Computed values

We ran PBEsol on vanadium-site Br (site 1 of 3) in Ba$_{5}$V$_{5}$O$_{14}$ (space group P$\bar{3}$m1) (site fraction 1/5) and found that its N(E) within ~0.4 eV of E$_{F}$ is 0.389 states/eV per atom, its near-E$_{F}$ spin polarization is 33.24 %, its M$_{tot}$ per cell is 0.994 Bohr magnetons and its largest local spin magnetic moment μ$_{spin}$ is 0.229 Bohr magnetons.
We ran HSE12 on the (101) surface of CaNi2Cu4 (space group I4/mmm) (11.3 Å film) and found that its calculated bandgap energy is 0.00 eV.
When Ge substituting for Si (site 3 of 3) in Ti3MoSi4 (space group Cmc21) (6.25% Ge) is calculated with PBEsol, the N(E) within ~0.4 eV of E$_{F}$ is 0.585 states/eV per atom.
When the (010) surface plane of InAl$_{4}$PAs$_{4}$ (space group Cm) (film thickness 8.1 Å) is calculated with optB86b-vdW, the E$_{vac}$ − E$_{CBM}$ is 4.25 eV.
When the (010) surface plane of Cd$_{3}$Zn$_{2}$Te$_{5}$ (space group Cm) (film thickness 8.9 Å) is calculated with BEEF-vdW, the ionisation energy is 5.50 eV.
When Ta$_{2}$NbW$_{3}$ (space group C2/m) is calculated with r²SCAN, the cell length a is 4.560 angstrom, the lattice constant b is 13.69 angstrom and the cell parameter along the c axis is 6.452 angstrom.
When the (111) surface of L12 TaRh3 (space group Pm-3m) (6.7 Å film) is calculated with r²SCAN, the N(E) within ~0.2 eV of E$_{F}$ is 0.954 states/eV per atom.
When Nb substituting for Ti (12-fold site) in Ti4Ga2AlGe5 (space group C2) (1 in 16) is calculated with HSE06, the substitution energy E$_{sub}$ is 0.05 eV.
When a neutral S-on-Nb antisite defect (13-fold site) in Nb$_{5}$S$_{2}$ (space group P$\bar{1}$) (supercell size: 28 atoms) is calculated with TM, the N(E) within ~0.4 eV of E$_{F}$ is 0.697 states/eV per atom.
When a sheet of Sn3Ge2S2Se8 (space group Cm) (1 layer) is calculated with sX-LDA, the calculated smallest valence-to-conduction band gap at the same k-point is 0.772 eV.
We ran r²SCAN on the (11-20) surface of V2CS (space group R-3m) (6.1 Å film) (remark: doubtful) and found that its N(E) within ~0.2 eV of E$_{F}$ is 0.558 states/eV per atom, its near-E$_{F}$ spin polarization is 6.61 % and its largest local spin magnetic moment μ$_{spin}$ is 1.389 Bohr magnetons.
When Se-site Sb (4-fold site) in LaSe$_{2}$ (space group C2/m) (site fraction 1/20) is calculated with PBEsol, the cell length a is 7.233 angstrom, the lattice constant b is 13.86 angstrom, the cell parameter along the c axis is 4.231 angstrom, the mean dopant-site bond length (CN = 4) is 2.938 angstrom and the relative change in volume per atom is -1.392 %.
We ran r2SCAN+D3(BJ) on a sheet of Hf2Se3Te (space group Pm) (1 layer) and found that its cleavage energy E$_{cl}$ is 0.33 J/m2.
We ran optB88-vdW on the (010) surface plane of TiIr$_{2}$ (space group Cmmm) (film thickness 5.9 Å) (remark: doubtful: it includes the strain energy of another functional's geometry) and found that its surface energy σ is 3.39 J/m2.
When La-site Gd (site 1 of 2) in CaLa$_{2}$Ir (space group R3m) (site fraction 1/14) is calculated with r²SCAN, the N(E) within ~0.4 eV of E$_{F}$ is 0.866 states/eV per atom, the near-E$_{F}$ spin polarization is 8.90 %, the M$_{tot}$ per cell is 9.187 Bohr magnetons and the largest local spin magnetic moment μ$_{spin}$ is 7.189 Bohr magnetons.
We ran r²SCAN on the (100) surface plane of Mg$_{2}$Zn$_{3}$S$_{5}$ (space group Imm2) (film thickness 3.9 Å) and found that its ionisation energy is 6.61 eV.